First-principles data

Task: estimate the LDA+U result for Mg3Zn2Se5 in I-4m2.
Answer: mean atomic volume 23.5 A^3/atom

Q: What does PBEsol give for Zr2Si3C4Ge in I-4m2?
A: The lowest zone-center optical phonon frequency (negative if imaginary) is 57.15 cm^-1.